Crystal & Symmetry & Case & Method & Remark & Result \\
\hline
cubic WCdBa$_2$O$_6$ & Fm$\bar{3}$m & lattice parameters set to Ba$_2$ZnWO$_6$ values & GGA-PBEsol & - & mean nearest-neighbour (NN) spacing 2.112 Å; mean bond length between the Cd site and its 6 nearest neighbours 2.154 Å \\
body-centered cubic Ar & - & - & HSE06+D3 & doubtful: two programs disagree under rVV10 & mean nearest-neighbour (NN) spacing 3.818 Å; cell parameter a 4.408 Å; minimum distance from Ar to any other atom 3.818 Å \\
triclinic C$_{10}$H$_6$Cl$_2$AuI$_4$N$_2$ & P$\bar{1}$ & -3% biaxial strain parallel to (001), zero out-of-plane strain & r2SCAN+D3(BJ) & - & mean nearest-neighbour (NN) spacing 1.465 Å; minimum first-shell distance around H 1.079 Å; longest center-to-vertex distance in the H coordination polyhedron 1.081 Å \\
tetragonal Al$_2$Ga$_2$NAs$_3$ & P$\bar{4}$m2 & lattice parameters set to In$_2$Al$_2$NAs$_3$ values & r²SCAN & - & mean nearest-neighbour (NN) spacing 2.400 Å; mean bond length between the Ga site and its 2 nearest neighbours 2.228 Å \\
tetragonal SnCoAu$_2$ & P4/mmm & - & GGA-PBEsol & doubtful & mean nearest-neighbour (NN) spacing 2.691 Å; unit-cell edge length c 5.539 Å \\
trigonal V$_2$SnS$_5$Te & P3m1 & lattice parameters set to SnMo$_2$S$_5$Te values & r2SCAN+D3(BJ) & - & mean nearest-neighbour (NN) spacing 2.474 Å; mean bond length between the V site and its 6 nearest neighbours 2.473 Å \\
trigonal In$_2$Mg$_2$Se$_3$Te$_2$ & P$\bar{3}$m1 & lattice parameters set to Mg$_2$In$_2$S$_3$Te$_2$ values & r2SCAN+D3(BJ) & - & mean nearest-neighbour (NN) spacing 2.612 Å; average distance from the Se site to its first coordination shell 2.685 Å \\
tetragonal MoW$_4$Ta$_5$ & P4/mmm & +3% uniaxial deformation along [110], cell otherwise fixed & r²SCAN & - & mean nearest-neighbour (NN) spacing 2.790 Å; minimum first-shell distance around W 2.790 Å; longest center-to-vertex distance in the W coordination polyhedron 2.852 Å \\